Computed values

When Ge2H6 adsorbed on amorphous HfO₂ surface with an OH density of 6.7 nm⁻² (1.19 nm² surface unit cell, gas-phase pressure of 10 Pa) is calculated with transition-state theory on optB88-vdW//r2SCAN+rVV10 (remark: not checked against measurements; one patch of a glass that a learned potential made), the lg θ_eq for molecular adsorption at 250 °C, with no reactions considered is -5.6.